Simulation summary

compound & symmetry & theory & result \\
\hline
thallium calcium vanadium bromide (TlCaVBr$_6$) & No. 15 & r²SCAN+U+rVV10 & ΔE$_{hull}$ 48 meV atom⁻¹; density 4.35 g/cm³; E$_{form}$ (SOC) -1.387 eV atom⁻¹ \\
Ca$_2$CoB$_2$O$_6$ & No. 12 & r²SCAN+U & ΔE$_{hull}$ 20 meV atom⁻¹; density 3.71 g/cm³ \\